{"compound": "ordered ferroelectric Hf₀.₅Zr₀.₅O₂", "system": "Coᵢ diffusion, charge state 0, unpaired electrons: 1", "method": "RPA+ on HSE06's orbitals", "remark": "this method missed its lab check", "migration energy barrier in the [1 0 0] direction [eV]": 1.58}
{"compound": "CaGeO₅Zr", "space_group": "P1̄", "system": "vacant O site (Va_{O}), Wyckoff 2i, at 0.07 0.66 0.87 in direct coordinates", "method": "r2SCAN with HSE06 band edges", "remark": "further charges may be stable", "transition level ε(+2/0) measured from the VBM [eV]": 2.71, "transition level ε(+2/0) measured down from the CBM [eV]": 2.95}
{"compound": "NiO₅Ti₂(110) surface", "space_group": "Cmcm", "system": "2 O termination above O", "method": "r2SCAN+U", "surface energy γ [J/m^2]": 0.85}
{"compound": "Mg₃SeTe₂", "space_group": "Cc", "system": "Se-on-Te antisite (Se_{Te}), 4a site at x = 0.39, y = 0.25, z = 0.64, growth conditions giving the lowest defect formation energy", "method": "r2SCAN+rVV10 with HSE06 band edges", "defect formation energy E^f for a mid-gap Fermi level [eV]": 0.08}
{"compound": "calcium thiocyanate", "space_group": "C2/c", "system": "substitutional Li impurity at the Ca site (Li_{Ca})", "method": "r2SCAN with HSE06 band edges", "remark": "further charges may be stable", "ZPL (e⁻ capture at q = 0) [eV]": 3.56, "structural relaxation energy after a defect of charge 0 captures an electron [eV]": 0.91, "average phonon energy for electron capture in charge state 0 [meV]": 53, "lower bound on the Huang–Rhys factor S for electron capture in charge state 0": 17.1, "classical barrier for nonradiative electron capture in the 0 charge state [eV]": 1.94, "emission peak energy for radiative electron capture in charge state 0 [eV]": 2.66}
{"compound": "Cd₂MgO₄Zn", "space_group": "Imma", "system": "vacant O site (Va_{O}), Wyckoff 8i, at 0.23 0.25 0.49 in direct coordinates", "method": "DD-RSH-CAM", "remark": "further charges may be stable", "transition level ε(+2/+1) measured from the VBM [eV]": 2.33, "transition level ε(+2/+1) measured down from the CBM [eV]": 0.57, "transition level ε(+1/0) measured from the VBM [eV]": 2.49, "donor ionization energy (+1/0) [eV]": 0.41}
{"compound": "ferroelectric orthorhombic hafnium dioxide", "system": "vacant Hf site complexed with a substitutional Ti impurity at the Hf site (Va_{Hf}–Ti_{Hf})", "method": "PBE0", "remark": "Ti_Hf–v_Hf(-5) may not be converged; Ti_Hf–v_Hf can rearrange into a lower defect; v_Hf(-4) may not be converged; v_Hf can rearrange into a lower defect", "binding energy for Ti_{Hf}⁻¹ + Va_{Hf}⁻⁴ ⇌ (Ti_{Hf}-Va_{Hf})⁻⁵ (energy released on pairing) [eV]": -0.40}
{"compound": "rutile ZnF2", "space_group": "P42/mnm", "system": "(101) surface, ending in F over Zn, from the bulk band edges", "method": "HSE06", "CBM depth below vacuum [eV]": 3.69}
{"compound": "ordered Hf₀.₂Zr₀.₈C(101) surface", "space_group": "I4/mmm", "system": "Zr termination above C, Zr, C, Zr, C and Zr", "method": "r2SCAN", "work function φ [eV]": 3.41}
{"compound": "GdP₅(101̄) surface", "space_group": "P2₁/m", "system": "2 P termination above GdP₂", "method": "r2SCAN", "outward relaxation of surface P atoms relative to the slab center [Å]": -0.42}
{"compound": "magnesite (magnesium carbonate)", "space_group": "R3̄c", "system": "O interstitial (Oᵢ)", "method": "r2SCAN with HSE06 band edges", "remark": "further charges may be stable", "300 K emission peak width (FWHM) for capture of a VBM hole by the -2 charge state [eV]": 0.76}
{"compound": "Ca₂Ge₂InLi(001) surface", "space_group": "Pnma", "system": "LiCaGe termination above In, from the bulk band edges", "method": "r2SCAN", "ionisation energy [eV]": 2.91}
{"compound": "CuSb₂Ti₅(100) surface", "space_group": "I4/mcm", "system": "Ti termination above Sb", "method": "r2SCAN", "Ti magnetic moment (topmost sites, within atomic spheres) [μ_B]": 0.62}
{"compound": "BaSb2Se4", "space_group": "P21/c", "system": "interstitial H, in the growth that favours it most", "method": "r2SCAN+rVV10 with HSE06 band edges", "defect formation energy ΔH_D,q (q = +1, E_F = E_V) [eV]": 0.53, "defect formation energy ΔH_D,q (q = 0, E_F = E_V) [eV]": 1.88, "defect formation energy ΔH_D,q (q = -1, E_F = E_V) [eV]": 2.52}
{"compound": "Ca2GeO4", "space_group": "Pnma", "system": "Cl on O's site, site 8d at 0.16 0.54 0.28", "method": "r2SCAN with HSE06 band edges", "300 K emission peak width (FWHM) for capture of a VBM hole by the -1 charge state [eV]": 0.73}
{"compound": "As₂Cs₂Si(010) surface", "space_group": "Ibam", "system": "Cs termination above As", "method": "r2SCAN+rVV10", "isotropic surface stress f (tensile positive) [N/m]": 0.2}
{"compound": "barium yttrium oxide", "space_group": "Fd3̄m", "method": "r2SCAN", "volume [Å^3/atom]": 17.6}
{"compound": "ScInO3", "space_group": "R-3", "system": "In vacancy", "method": "r2SCAN with HSE06 band edges", "remark": "further charges may be stable", "N_unpaired (q = +2)": 1, "N_unpaired (q = +1)": 2, "N_unpaired (q = -2)": 1, "N_unpaired (q = -3)": 0.00}
{"compound": "AsP₃Sn₂Zn₂(201̄) surface", "space_group": "C2", "system": "a half layer of As termination above Sn", "method": "r2SCAN", "surface energy γ [J/m^2]": 0.94}
{"compound": "strontium iron rhenium oxide(100) surface", "space_group": "I4/m", "system": "a half layer of O termination above a half layer of O and Sr₂FeReO₂", "method": "r2SCAN", "outward relaxation of surface O atoms relative to the slab center [Å]": -0.24}
{"compound": "Mg₂S₂SeZn", "space_group": "Cmc2₁", "system": "substitutional Ni impurity at the Mg site (Ni_{Mg})", "method": "r2SCAN with HSE06 band edges", "ZPL (h⁺ capture at q = -1) [eV]": 2.72, "Franck-Condon shift d_FC for capture of a hole by a center of charge -1 [eV]": 0.28, "average phonon energy for hole capture in charge state -1 [meV]": 36, "HR factor S, lower limit (h⁺ capture, charge state -1)": 7.7, "classical hole capture barrier from the configuration coordinate diagram (initial charge -1) [eV]": 5.26, "free-to-bound emission peak (radiative hole capture, initial q = -1) [eV]": 2.43}
{"compound": "ordered In₀.₈₇₅Al₀.₁₂₅P(110) surface", "space_group": "F4̄3m", "system": "In₃AlP₄ termination above P, from the bulk band edges", "method": "r2SCAN+rVV10", "CBM depth below vacuum [eV]": 4.15}
{"compound": "beta-B₄NiO₇(110) surface", "system": "BO termination above 3 O", "method": "r2SCAN+U", "energy of the lowest unoccupied surface state below the CBM [eV]": 1.23, "isotropic surface stress f (tensile positive) [N/m]": 1.4}
{"compound": "AlK₃P₂", "space_group": "P1̄", "system": "vacant P site (Va_{P}), Wyckoff 2i, at 0.41 0.41 0.96 in direct coordinates", "method": "HSE06", "remark": "further charges may be stable", "transition level ε(+3/+2) measured from the VBM [eV]": 0.27, "transition level ε(+3/+2) measured down from the CBM [eV]": 1.14, "transition level ε(+2/+1) measured from the VBM [eV]": 0.71, "transition level ε(+2/+1) measured down from the CBM [eV]": 0.70, "transition level ε(+1/0) measured from the VBM [eV]": 1.36, "donor ionization energy (+1/0) [eV]": 0.04}
{"compound": "Ag₂Al₂SeTe₃(001) surface", "space_group": "C2", "system": "Ag termination above Te, from the bulk band edges", "method": "HSE06", "ionisation energy [eV]": 5.63}
{"compound": "As2Se3", "space_group": "Pnma", "system": "Se vacancy, site 4c at 0.21 0.25 0.31", "method": "HSE06", "remark": "further charges may be stable; The perfect crystal gains by a distortion that a defect or a carrier set off in another calculation, so it is probably unstable at 0 K, and these numbers are for the undistorted form; From another starting structure this defect rearranged the whole cell, so a lower form exists, its energies are upper limits, and its levels may be wrong", "transition level ε(+2/0) measured from the VBM [eV]": 0.95, "transition level ε(+2/0) measured down from the CBM [eV]": 0.33}
{"compound": "pyrochlore lutetium stannate", "system": "neutral vacant Sn site (Va_{Sn}), Sn-rich", "method": "r2SCAN", "energy of formation with atoms fixed at their unrelaxed positions [eV]": 12.48, "total magnetic moment change ΔM [μ_B]": 2}
{"compound": "chromium(IV) oxide", "space_group": "Pnma", "system": "neutral vacant Cr site (Va_{Cr}), Cr-rich", "method": "r2SCAN+U", "energy of formation with atoms fixed at their unrelaxed positions [eV]": 10.03, "total magnetic moment change ΔM [μ_B]": -6}
{"compound": "O₅VY₂(201̄) surface", "space_group": "C2/c", "system": "O termination above O", "method": "r2SCAN+U", "isotropic surface stress f (tensile positive) [N/m]": 0.8}
{"compound": "monoclinic zirconium oxide", "system": "substitutional Sr impurity at the Zr site complexed with a substitutional Sr impurity at the Zr site (Sr_{Zr}–Sr_{Zr})", "method": "HSE06", "remark": "the host may rearrange around Sr_Zr–Sr_Zr(0)", "total spin moment for q = 0 [μ_B]": 0}
{"compound": "BiO₈P₂Y", "space_group": "I4̄m2", "system": "substitutional Mg impurity at the Y site (Mg_{Y})", "method": "r2SCAN with HSE06 band edges", "remark": "further charges may be stable", "acceptor ionization energy (0/-1) [eV]": 0.87, "transition level ε(0/-1) measured down from the CBM [eV]": 5.37}
{"compound": "cobalt pyroborate(101̄) surface", "space_group": "P1̄", "system": "O termination above CoB, from the bulk band edges", "method": "r2SCAN+U", "CBM depth below vacuum [eV]": 2.69}